Calculated properties

a-SiO2 with a surface OH coverage of 4.1 per nm², (ethylcyclopentadienyl)(pyrrolyl)ruthenium adsorbed on a full inhibitor layer of bis(dimethylamino)dimethylsilane (bound by SiMe2(NMe2)2 + H* → SiC4H12N* + C2H7N; 2.1 per nm²), less one molecule per cell,, surface cell area 1.45 nm² by transition-state theory on rev-vdW-DF2//r2SCAN+rVV10 (remark: not checked against measurements; one patch of a glass that a learned potential made; the reference layer relaxed to a lower form; the slab has a lower form; with estimated vibrations) → molecular desorption activation energy from the local Arrhenius slope at 250 °C 0.90 eV, log10[k_des,mol (s⁻¹)] at 150 °C 7.2, log10[k_des,mol (s⁻¹)] at 250 °C 9.3, log10[k_des,mol (s⁻¹)] at 350 °C 10.7